WC gives NbSi6Ta2 (space group C222) (-1% biaxial strain in the (001) plane) (remark: doubtful: the average over energy may be far from the value at the Fermi level itself, and can even change the other way) a density of states within about 0.2 eV of the Fermi level of 0.387 states/eV per atom.
DFT-PBEsol predicts that C2HgPbTi4 (space group P-6m2) has a volume of 14.8 Å³/atom.
PET-OMat-S (machine-learned potential) predicts that CdZnSeTe (space group P3m1) (-1.5% biaxial strain in the (10-10) plane) has an energy relative to the unstrained cell of 3.136 meV/atom and a mean in-plane stress, positive in tension of -1.138 GPa.
r2SCAN+D3(BJ) predicts that MoNbS6W (space group Cm) has a shortest distance from Mo to its first shell of neighbours of 2.400 Å and a longest distance from Mo to its first shell of neighbours of 2.414 Å.
r2SCAN+D3(BJ) gives MgSe3Ti (space group P4mm) a volume of 28.5 Å³/atom.
DFT (LDA) gives O6Pb2SnZr (space group Amm2) (-2% biaxial strain in the (100) plane) a mean electron mass of 0.44 m_e.
DFT-PBEsol gives CaLiP (space group P-62m) (remark: doubtful) a static permittivity of 16.1.
PET-OMAD-S (machine-learned potential) gives NbSi7C8 (space group P3m1) an energy of formation of -0.16 eV/atom.
SevenNet-l3i5 (machine-learned potential) predicts that C4HfZr3 (space group C2/m) (-3% biaxial strain in the (010) plane) has a volume of 12.5 Å³/atom.
DFT (LDA) gives titanium carbide (space group P63/mmc) a computed band gap of 0.00 eV.
SevenNet-l3i5 (machine-learned potential) predicts that CdCu2O3 (space group P3m1) (+1.6% biaxial strain in the (0001) plane) has a volume of 13.6 Å³/atom.
r2SCAN+rVV10 predicts that GaO6Sc3 (space group R3) (-1% biaxial strain in the (0001) plane) (remark: doubtful) has a hole mass (harmonic mean over directions) of 2.927 m_e.